Computed values

[optB88-vdW//rev-vdW-DF2] C–N bond cleavage in chemisorbed CN, leaving C and N adatoms on Ir(211) (remark: the same calculation in rev-vdW-DF2 missed its lab check): activation barrier from the adsorbed reactant = 1.16 eV
[rev-vdW-DF2] Ti(CH3CH(CH3)O)3 adsorbed on Si-terminated C54-TiSi2(111): shortest bond from adsorbate Ti to surface Ti = 2.79 Å, shortest bond from adsorbate Ti to surface Si = 2.89 Å, shortest bond from adsorbate O to surface Si = 1.80 Å, C-C bond length within the adsorbate = 1.52 Å, longest Ti-O bond length within the adsorbate = 2.00 Å, longest C-O bond length within the adsorbate = 1.47 Å
[transition-state theory on HSE06-D3(BJ)//r2SCAN+rVV10] Si(100)-(2×1):F with one F per dimer atom, etch step (*Si)2(*SiF)SiF + HF(g) → (*Si)2SiF2 + *SiHF (HF breaking the Si-Si dimer bond; doped with P; P in place of a subsurface Si, two bonds from the site), simulation box with 1.18 nm² in-plane area (remark: r2SCAN+rVV10 missed its lab check on barriers; a state is metallic, and so sensitive to the k-mesh; for very heavy doping, and the dopant's effect is uncertain by about 0.1 eV; its electronic state is in doubt): log10 of the rate of crossing the barrier in s⁻¹ (from the gas at 1 Torr, per free site, 25 °C) = -18.7, log10 of the rate of crossing the barrier in s⁻¹ (from the gas at 1 Torr, per free site, 250 °C) = -9.3, log10 of the rate of crossing the barrier in s⁻¹ (from the gas at 1 Torr, per free site, 600 °C) = -4.1, log10 of the rate constant of crossing the barrier in s⁻¹ (from the adsorbed state, 25 °C) = -14.1, log10 of the rate constant of crossing the barrier in s⁻¹ (from the adsorbed state, 250 °C) = -2.7, log10 of the rate constant of crossing the barrier in s⁻¹ (from the adsorbed state, 600 °C) = 3.3
[r2SCAN+rVV10] α-cristobalite SiO2(101) with 4.9 F per nm², reaction Si* + F* + SiCl4(g) → SiCl* + SiFCl3(g) at a top Si atom (originally bonded to 3 O and 1 F), 1.63 nm² cell (remark: not checked against measurements): reaction energy of the ligand's uptake = -0.01 eV
[HSE06 on r2SCAN+rVV10 geometries] polar orthorhombic (Pca21) ZrO2 with Ca on 3.12% of the cation sites and compensating vacancies on 1.56% of the O sites, (111) film at -2% biaxial strain, one quasi-random Zr31CaO63 cell, uniform polarization reversal with oxygen crossing the cation planes, through Pbcm: calculated band gap (at the transition state) = 4.77 eV
[HISS] baddeleyite-type HfO2, arsenic replacing oxygen, O site with Hf coordination number 3 and average bond distance 2.08 Å, supercell moment 1 μB for charge 0, 0 μB for charge -1 (remark: one charge is never the lowest (negative U); such values missed their lab check): emission width at 0 K (electron capture at charge 0) = 0.51 eV
[ωB97M-V//r2SCAN+rVV10] ZnF2 (110) surface, reaction Zn* + 2 F* + Zn(C2H5)2(g) → Zn vacancy + 2 ZnF(C2H5)(g) at a top Zn atom (originally bonded to 5 F), periodic surface cell, 1.65 nm² in area (remark: r2SCAN+rVV10 missed its lab check on which materials etch): overall reaction energy per atom removed = 3.29 eV
[DD-PBE0] low-density amorphous InGaZnO4 (4.75 g/cm³) with one O atom replaced by F, O site with d(O–Ga) = 1.83 Å and d(O–In) = 2.10, 2.21 Å in the defect-free cell, εF at CBM, μ = ½E(F2) and ½E(O2) (remark: a learned potential made the glass; not checked against measurements; one site in one model; includes a lasting rearrangement of the glass): formation energy (charge -1) = -0.50 eV